First-principles data

crystal  system  theory  WF [eV]
Hf<sub>3</sub>TaS<sub>3</sub>Se<sub>5</sub>  nanosheet, ε<sub>biax</sub> = +1% in plane  revPBE  4.91